DFT results

formula & space group & case & method & remark & result \\
\hline
CaAg$_{2}$Zn$_{2}$ & I4/mmm & (100) slab, 4.2 Å thick film & HSE06 hybrid DFT & doubtful & density of electronic states g(E) within roughly 0.2 eV on either side of the Fermi level 0.387 states/eV per atom \\
Ti3VAl2N2 & P3m1 & (11-20) surface, 7.3 Å film & HSE06 hybrid DFT & - & density of electronic states g(E) within roughly 0.2 eV on either side of the Fermi level 0.407 states/eV per atom \\
CaIrGaSn & Cmc21 & (010) surface, 10.5 Å film & HSEsol+SOC & doubtful & density of electronic states g(E) within roughly 0.2 eV on either side of the Fermi level 0.405 states/eV per atom \\
Y3Ru2Au & P4/mmm & - & r2SCAN+D3(BJ)+SOC & - & density of electronic states g(E) within roughly 0.2 eV on either side of the Fermi level 0.506 states/eV per atom \\
AgInBi & Immm & (001) surface, 17.6 Å film & DFT-LDA & doubtful & density of electronic states g(E) within roughly 0.2 eV on either side of the Fermi level 0.440 states/eV per atom \\
YbIr & - & (110)-oriented slab, ≈12-Å-thick layer & DFT (PBEsol) & doubtful & density of electronic states g(E) within roughly 0.2 eV on either side of the Fermi level 0.623 states/eV per atom \\
MnFe$_{2}$Ga & Fm-3m & - & DFT (PBEsol) & not the ground state & density of electronic states g(E) within roughly 0.2 eV on either side of the Fermi level 0.419 states/eV per atom; mean Fermi velocity ⟨v$_{F}$⟩ 1.660 10⁵ m/s; DOS spin polarization near E$_{F}$ 75.43 %; largest local spin magnetic moment μ$_{spin}$ 2.321 μB \\
Sc$_{2}$SbSe & R-3m & (10-10) slab, 10.2 Å thick film & HSE06 hybrid DFT & - & density of electronic states g(E) within roughly 0.2 eV on either side of the Fermi level 0.460 states/eV per atom \\
MgYAu$_{4}$Zn$_{2}$ & - & (11-20)-oriented slab, ≈9 Å thick, Au → Cd substitution at the outermost Au sites & MS-B86bl & - & density of electronic states g(E) within roughly 0.2 eV on either side of the Fermi level 0.375 states/eV per atom \\
Ni$_{2}$CuAl & I4/mmm & (100) slab, 9.3 Å thick film & DFT-LDA & - & density of electronic states g(E) within roughly 0.2 eV on either side of the Fermi level 0.447 states/eV per atom \\
WCo$_{2}$Ni & - & (100)-oriented slab, approximately 9 Å in thickness, {110}-oriented in the parent tetragonal frame, iridium in place of the outermost cobalt & DFT (PBEsol) & - & density of electronic states g(E) within roughly 0.2 eV on either side of the Fermi level 0.988 states/eV per atom \\
Ba2SrSn2Sb4 & C2/m & - & DFT (PBEsol) & - & density of electronic states g(E) within roughly 0.2 eV on either side of the Fermi level 0.346 states/eV per atom \\
Rh3Al4 & R-3m & (0001) surface, 13.4 Å film & WC & - & density of electronic states g(E) within roughly 0.2 eV on either side of the Fermi level 0.474 states/eV per atom \\
MnPdS2 & R-3m & - & r2SCAN meta-GGA & - & density of electronic states g(E) within roughly 0.2 eV on either side of the Fermi level 0.377 states/eV per atom; mean Fermi velocity ⟨v$_{F}$⟩ 3.384 10⁵ m/s; DOS spin polarization near E$_{F}$ 26.19 %; largest local spin magnetic moment μ$_{spin}$ 3.323 μB \\
Sn$_{2}$SiGe$_{2}$ & C2/m & (100) slab, 9.4 Å thick film & vdW-DF-cx & doubtful & density of electronic states g(E) within roughly 0.2 eV on either side of the Fermi level 0.565 states/eV per atom \\
Pd$_{6}$Cu$_{5}$Ge & Cmmm & (010) slab, 18.9 Å thick film & DFT (PBEsol) & doubtful & density of electronic states g(E) within roughly 0.2 eV on either side of the Fermi level 0.330 states/eV per atom \\
F$_2$RuY$_2$ & #139 & (100) facet, thickness t = 5.2 Å & DFT (PBEsol) & - & density of electronic states g(E) within roughly 0.2 eV on either side of the Fermi level 0.877 states/eV per atom \\
BaMgAg & P4/nmm & (100) surface, 9.4 Å film & DFT (PBEsol) & doubtful & density of electronic states g(E) within roughly 0.2 eV on either side of the Fermi level 0.668 states/eV per atom \\
AuF$_{2}$ & Cmce & 2D sheet, 4L & HSE06+D3(BJ) & doubtful: the k-mesh, or the interpolation on it, may be too coarse & density of electronic states g(E) within roughly 0.2 eV on either side of the Fermi level 0.273 states/eV per atom \\
EuCrO$_{3}$ & - & (001)-oriented slab, ≈8 Å thick, O → Se substitution at the outermost O sites & r2SCAN meta-GGA & - & density of electronic states g(E) within roughly 0.2 eV on either side of the Fermi level 0.575 states/eV per atom; DOS spin polarization near E$_{F}$ 99.93 %; largest local spin magnetic moment μ$_{spin}$ 6.357 μB \\
In$_{3}$Sb$_{2}$ & P-3m1 & - & DFT (PBEsol) & - & density of electronic states g(E) within roughly 0.2 eV on either side of the Fermi level 0.361 states/eV per atom \\
Fe$_{2}$CoNi$_{2}$ & R-3m & (0001) slab, 10.1 Å thick film & LDA (VWN) & - & density of electronic states g(E) within roughly 0.2 eV on either side of the Fermi level 1.255 states/eV per atom; DOS spin polarization near E$_{F}$ -54.21 %; largest local spin magnetic moment μ$_{spin}$ 2.429 μB \\
Mg$_{3}$La$_{3}$PdAu$_{2}$ & P-62m & (10-10) slab, 6.7 Å thick film & r2SCAN+SOC & - & density of electronic states g(E) within roughly 0.2 eV on either side of the Fermi level 0.793 states/eV per atom \\
Sc$_{4}$InBiN$_{2}$ & P-6m2 & (11-20) slab, 6.6 Å thick film & r2SCAN+SOC & - & density of electronic states g(E) within roughly 0.2 eV on either side of the Fermi level 0.726 states/eV per atom \\
Ti$_{2}$TaMo$_{6}$ & C2/m & (010) slab, 6.6 Å thick film & optB88-vdW & - & density of electronic states g(E) within roughly 0.2 eV on either side of the Fermi level 1.203 states/eV per atom \\
VMo$_{3}$Ga$_{2}$C$_{2}$ & P3m1 & (11-20) slab, 7.5 Å thick film & DFT (PBEsol) & - & density of electronic states g(E) within roughly 0.2 eV on either side of the Fermi level 0.753 states/eV per atom \\
LaPtAuSi$_{2}$ & P4/nmm & (100) slab, 6.5 Å thick film & r2SCAN meta-GGA & - & density of electronic states g(E) within roughly 0.2 eV on either side of the Fermi level 0.501 states/eV per atom \\
Y$_{2}$ScZr$_{3}$N$_{6}$ & C2/m & (010) slab, 14.7 Å thick film & DFT-LDA & - & density of electronic states g(E) within roughly 0.2 eV on either side of the Fermi level 0.392 states/eV per atom \\
TaNiSi & R-3m & (11-20) slab, 3.9 Å thick film & r2SCAN+rVV10 & - & density of electronic states g(E) within roughly 0.2 eV on either side of the Fermi level 0.859 states/eV per atom \\
La$_{2}$Sc$_{2}$Bi$_{2}$P & I4/mmm & - & optPBE-vdW & - & density of electronic states g(E) within roughly 0.2 eV on either side of the Fermi level 0.992 states/eV per atom \\
La$_{2}$PtPd & R-3m & - & HSE06 hybrid DFT & - & density of electronic states g(E) within roughly 0.2 eV on either side of the Fermi level 0.491 states/eV per atom; mean Fermi velocity ⟨v$_{F}$⟩ 5.738 10⁵ m/s \\
LaIrGe$_{2}$Si & I4mm & (100) slab, 8.8 Å thick film & MS0 & - & density of electronic states g(E) within roughly 0.2 eV on either side of the Fermi level 0.503 states/eV per atom \\